## trigonal Ca2In2S5 (space group P-3m1), +0.8% biaxial strain in the (0001) plane
rVV10 results
mean atomic volume: 25.9 A^3/atom

## Ti3MoC2N2 (space group P4mm)
HSE06 hybrid DFT results
remark: doubtful: it includes the strain energy of another functional's geometry
formation energy: -1.15 eV/atom

## monoclinic Sr3La3P3TeSe2 (space group Cm)
DFT-LDA results
remark: doubtful
effective mass of electrons: 0.37 m_0

## MoB (space group I41/amd), +0.8% biaxial strain in the (100) plane
MACE-MPA-0 (machine-learned potential) results
strain energy: 2.654 meV atom⁻¹
mean biaxial stress (tension positive): 5.072 GPa

## orthorhombic ordered Sc0.5In0.5N (space group Pmn2_1)
r2SCAN meta-GGA results
effective mass of electrons: 0.35 m_0

## tetragonal ScAlGe (space group I4/mmm)
GGA-PBEsol results
frequency of the lowest Γ-point optical mode (negative values denote imaginary frequencies): 106.6 cm⁻¹
ab-plane electron-phonon resistivity at 300 K: 25.67 μΩ cm
e-ph resistivity at 300 K (I ∥ c): 23.84 μΩ cm
λep: 0.375
electron mean free path λ (300 K): 7.069 nm

## rhombohedral Lu2PbI2 (space group R-3m)
rVV10 results
mean atomic volume: 34.5 A^3/atom

## Ag5SnSb (space group P4/mmm)
DFT-LDA results
computed energy gap: 0.00 eV

## Ga2Al2As3Sb (space group R3m)
HSE06 hybrid DFT results
computed min. direct gap: 0.722 eV
orientationally averaged effective hole mass (harmonic average): 0.180 m_0

## trigonal Cs2KCl3 (space group P-3m1)
r2SCAN meta-GGA results
remark: without LO-TO splitting
highest-frequency Γ mode without LO–TO splitting: 163 cm⁻¹

## orthorhombic HfO2 (space group Pmn2_1)
RPA@r²SCAN results
remark: doubtful: it includes the strain energy of another functional's geometry
formation energy: -3.74 eV/atom
expt.: HfO2 (phase not stated): formation enthalpy -1113 kJ/mol (298 K)

## tetragonal RuPdAs (space group P4/nmm)
SOGGA11 results
average DOS within approximately ±0.2 eV of the Fermi level: 1.088 states/eV per atom